| crystal | symmetry | theory | result |
|---|---|---|---|
| Y8Si3Te4Se | R-3m | r2SCAN+rVV10 | principal component of the electric field gradient at the silicon site 0.26 ×10²¹ V/m²; silicon electric field gradient (EFG) asymmetry parameter 0.91; principal component of the electric field gradient at the selenium site 0.64 ×10²¹ V/m²; selenium electric field gradient (EFG) asymmetry parameter 0.00 |
| MgNiSi | I4/mmm | r2SCAN meta-GGA | principal component of the electric field gradient at the magnesium site -0.90 ×10²¹ V/m²; magnesium electric field gradient (EFG) asymmetry parameter 0.00; unsigned quadrupole coupling constant (QCC) of Mg 4.32 MHz; highest ν_NQR(Mg) 1.30 MHz; principal component of the electric field gradient at the nickel site -1.81 ×10²¹ V/m²; nickel electric field gradient (EFG) asymmetry parameter 0.27 |
| ScMgAuSn | Pmmm | r2SCAN meta-GGA | principal component of the electric field gradient at the scandium site -0.92 ×10²¹ V/m²; scandium electric field gradient (EFG) asymmetry parameter 0.23; unsigned quadrupole coupling constant (QCC) of Sc 4.88 MHz; highest ν_NQR(Sc) 1.04 MHz; principal component of the electric field gradient at the magnesium site -0.86 ×10²¹ V/m²; magnesium electric field gradient (EFG) asymmetry parameter 0.62 |
| Gd₃Pd₂ | P2₁/c | r2SCAN meta-GGA | principal component of the electric field gradient at the palladium site -8.40 ×10²¹ V/m²; palladium electric field gradient (EFG) asymmetry parameter 0.39; unsigned quadrupole coupling constant (QCC) of Pd 134 MHz; highest ν_NQR(Pd) 39.1 MHz |
| CaCdF₄ | P4/mmm | r2SCAN meta-GGA | principal component of the electric field gradient at the fluorine site -2.29 ×10²¹ V/m²; fluorine electric field gradient (EFG) asymmetry parameter 0.92 |
| CoNiGa₂ | P4/mmm | r2SCAN meta-GGA | principal component of the electric field gradient at the cobalt site 0.06 ×10²¹ V/m²; cobalt electric field gradient (EFG) asymmetry parameter 0.00; unsigned quadrupole coupling constant (QCC) of Co 0.619 MHz; highest ν_NQR(Co) 0.133 MHz; principal component of the electric field gradient at the nickel site -0.63 ×10²¹ V/m²; nickel electric field gradient (EFG) asymmetry parameter 0.00 |
| Sc₅Fe₂Te₂ | Cmcm | r2SCAN meta-GGA | principal component of the electric field gradient at the tellurium site 6.40 ×10²¹ V/m²; tellurium electric field gradient (EFG) asymmetry parameter 0.28 |
| monoclinic double perovskite Sr₂SmNbO₆ | - | r2SCAN meta-GGA | principal component of the electric field gradient at the strontium site -4.99 ×10²¹ V/m²; strontium electric field gradient (EFG) asymmetry parameter 0.11; unsigned quadrupole coupling constant (QCC) of Sr 36.8 MHz; highest ν_NQR(Sr) 6.12 MHz; principal component of the electric field gradient at the niobium site 1.71 ×10²¹ V/m²; niobium electric field gradient (EFG) asymmetry parameter 0.75 |
| YAgSe₂ | P3m1 | r2SCAN+rVV10 | principal component of the electric field gradient at the silver site -4.73 ×10²¹ V/m²; silver electric field gradient (EFG) asymmetry parameter 0.00; principal component of the electric field gradient at the yttrium site 2.01 ×10²¹ V/m²; yttrium electric field gradient (EFG) asymmetry parameter 0.00 |
| Cr2C | R-3m | r2SCAN meta-GGA | principal component of the electric field gradient at the chromium site -0.49 ×10²¹ V/m²; chromium electric field gradient (EFG) asymmetry parameter 0.00; unsigned quadrupole coupling constant (QCC) of Cr 1.77 MHz; highest ν_NQR(Cr) 0.883 MHz; principal component of the electric field gradient at the carbon site 0.37 ×10²¹ V/m²; carbon electric field gradient (EFG) asymmetry parameter 0.00 |
| Na₂FeS₂ | Ibam | r2SCAN meta-GGA | principal component of the electric field gradient at the sulfur site -2.53 ×10²¹ V/m²; sulfur electric field gradient (EFG) asymmetry parameter 0.41; unsigned quadrupole coupling constant (QCC) of S 4.25 MHz; highest ν_NQR(S) 2.18 MHz |
| Ba₃MgAg₂ | P4/mmm | r2SCAN meta-GGA | principal component of the electric field gradient at the magnesium site -0.23 ×10²¹ V/m²; magnesium electric field gradient (EFG) asymmetry parameter 0.00; unsigned quadrupole coupling constant (QCC) of Mg 1.09 MHz; highest ν_NQR(Mg) 0.327 MHz; principal component of the electric field gradient at the silver site -0.88 ×10²¹ V/m²; silver electric field gradient (EFG) asymmetry parameter 0.00 |
| YMg₂GeN | P4/mmm | r2SCAN meta-GGA | principal component of the electric field gradient at the germanium site 7.18 ×10²¹ V/m²; germanium electric field gradient (EFG) asymmetry parameter 0.00; unsigned quadrupole coupling constant (QCC) of Ge 34.0 MHz; highest ν_NQR(Ge) 5.67 MHz; principal component of the electric field gradient at the nitrogen site -3.57 ×10²¹ V/m²; nitrogen electric field gradient (EFG) asymmetry parameter 0.00 |
| LiTh2Si2 | P4/mbm | r2SCAN meta-GGA | principal component of the electric field gradient at the lithium site 0.01 ×10²¹ V/m²; principal component of the electric field gradient at the thorium site 31.0 ×10²¹ V/m²; thorium electric field gradient (EFG) asymmetry parameter 0.26; unsigned quadrupole coupling constant (QCC) of Th 2331 MHz; highest ν_NQR(Th) 690 MHz; principal component of the electric field gradient at the silicon site -2.44 ×10²¹ V/m² |
| C14H8N2 | P21/c | r2SCAN+rVV10 | principal component of the electric field gradient at the nitrogen site -7.93 ×10²¹ V/m²; nitrogen electric field gradient (EFG) asymmetry parameter 0.14; unsigned quadrupole coupling constant (QCC) of N 3.92 MHz; highest ν_NQR(N) 3.07 MHz |
| CaMnCoSi₂ | I4̄m2 | r2SCAN meta-GGA | principal component of the electric field gradient at the silicon site -2.64 ×10²¹ V/m²; silicon electric field gradient (EFG) asymmetry parameter 0.98 |